* p(2×2) asymmetric-dimer reconstruction of clean Si(100), B atom (bonded to 3 H, and to 2 Si of the surface) of intact adsorbed BH3, at a coverage of 0.85/nm²: r²SCAN ΔSCF on r²SCAN+rVV10 geometries (remark: not checked against measurements; partly dissociated, with a bond stretched by over 18%) ΔEB(B 1s) relative to B bound to 3 H in BH3(g) -4.34 eV, initial-state contribution to the B 1s core-level shift relative to B bonded to 3 H in gas-phase BH3 -0.15 eV, final-state contribution to the B 1s core-level shift relative to B bonded to 3 H in gas-phase BH3 -4.19 eV
* gas-phase dissociation SiMe2(OMe)2 → SiMe2(OMe) + OCH3: CCSD(T)//ωB97X-D3(BJ) (remark: not checked against measurements) ΔE_diss(0 K) 5.28 eV
* ZrN(100)-supported Ag_5 cluster (bare support), prior to any reaction with the substrate: DFT-PBEsol (remark: the same calculation in r2SCAN+rVV10 missed its lab check; a larger cell may hold a lower, longer shape) energy of the heaped or upright form less the flat-lying form 0.22 eV
* gas-phase reaction AsCl3 + HF → AsFCl2 + HCl: r²SCAN-D4//PBE0-D3(BJ) ΔH(298 K) of reaction -1.1 kJ/mol